Q: What does PBE0 give for alpha-zinc phosphide in #137?
A: The theoretical least direct gap is 1.78 eV.
In experiments on Zn3P2 (P42/nmc), the band gap is 1.5 eV (tetragonal, direct).